When gaseous ZnCl(hmds)⁻ (doublet, anion of: (bis(trimethylsilyl)amido)chlorozinc) is calculated with ωB97X-D3(BJ), the d(Zn–Cl) is 2.303 Å, the d(Zn–N) is 1.972 Å and the angle between the Zn–Cl and Zn–N bonds is 113 deg. We ran ωB97X-D3(BJ) on gaseous ZnClBr (name: bromochlorozinc) and found that its d(Zn–Cl) is 2.087 Å, its d(Zn–Br) is 2.216 Å and its angle between the Zn–Br and Zn–Cl bonds is 180 deg. When gaseous ZnCl(OEt) is calculated with PBE0-D3(BJ), the Zn-L bond length (L bound through Cl) is 2.067 Å, the Zn-L bond length (L bound through O) is 1.756 Å, the intrinsic atomic orbital charge on the central Zn is 1.38 e and the net atomic charge of the central zinc atom by Bader partitioning is 1.16 e. We ran PBE0-D3(BJ) on gaseous ZnCl2(OMe2) and found that its Zn-L bond length (L bound through Cl) is 2.115 Å, its Zn-L bond length (L bound through O) is 2.093 Å, its intrinsic atomic orbital charge on the central Zn is 1.38 e and its net atomic charge of the central zinc atom by Bader partitioning is 1.17 e. When gaseous ZnCl2(OH2) (name: aquadichlorozinc) is calculated with ωB97X-D3(BJ), the centre-to-ligand Zn–Cl distance is 2.126 Å, the d(Zn–O) is 2.137 Å, the θ_Cl-Zn-Cl is 158 deg and the angle between the Zn–Cl and Zn–O bonds is 101 deg. We ran PBE0-D3(BJ) on gaseous ZnClI and found that its Zn-L bond length (L bound through Cl) is 2.077 Å, its Zn-L bond length (L bound through I) is 2.384 Å, its intrinsic atomic orbital charge on the central Zn is 1.25 e and its net atomic charge of the central zinc atom by Bader partitioning is 0.94 e. We ran ωB97X-D3(BJ) on gaseous ZnCl2 (name: zinc dichloride) and found that its centre-to-ligand Zn–Cl distance is 2.083 Å and its θ_Cl-Zn-Cl is 180 deg. We ran ωB97X-D3(BJ) on gaseous ZnCl2(C2H4)⁻ (doublet, anion of: dichloro(ethylene)zinc) and found that its centre-to-ligand Zn–Cl distance is 2.243 Å, its length of the shortest bond between central Zn and ligand C is 2.037 Å, its longest Zn(center)–C(ligand) distance is 2.638 Å, its smallest C2H4-Zn-Cl angle is 119 degrees, its largest C2H4-Zn-Cl angle is 120 degrees and its θ_Cl-Zn-Cl is 117 deg. We ran ωB97X-D3(BJ) on the reactant complex of the gas-phase ligand exchange RhCl(CO)2 + Zn(C2H5)2 → Rh(C2H5)(CO)2 + Zn(C2H5)Cl (singlet) and found that its r(Zn–Cl) for the bond made in the reaction is 2.59 Å and its Mayer bond order of the Zn–Cl bond formed in the reaction is 0.26. When the vapor-phase ligand metathesis of ZnCl2 with Al(CH3)3 giving Zn(CH3)Cl and Al(CH3)2Cl is calculated with ωB97X-D3(BJ), the d(Zn-Cl) for the reacting bond of reactant 1 is 2.08 Å, the first-reactant Mayer bond order for the Zn–Cl bond that undergoes reaction is 1.10, the Zn Hirshfeld charge (first reactant) is 0.56 e, the reacting Al-C bond distance in reactant 2 is 1.96 Å, the BO_Mayer(Al–C) of the reacting bond in reactant 2 is 1.05 and the net atomic charge of Al in the second reactant from Hirshfeld analysis is 0.59 e. When gaseous ZnCl(NH2)⁺ (doublet, cation of: amidochlorozinc) is calculated with ωB97X-D3(BJ), the d(Zn–Cl) is 2.040 Å, the d(Zn–N) is 1.943 Å and the angle between the Zn–Cl and Zn–N bonds is 180 deg.